When the Sc_{Hf}–Si_{Hf} center in monoclinic hafnium oxide (space group P2_1/c) (charge -2, spin 1/2, about C1 symmetry, nucleus: Hf with 7 O at 2.03 to 2.25 Å, 3.44 Å from the atom with the most spin) is calculated with HSE (remark: the isotropic part lacks core polarization), the ¹⁷⁷Hf principal hyperfine coupling constant (smallest in magnitude) is 13.3 MHz, the intermediate-magnitude principal value of the ¹⁷⁷Hf hyperfine tensor is 13.7 MHz and the ¹⁷⁷Hf principal hyperfine coupling constant (largest in magnitude) is 16.4 MHz.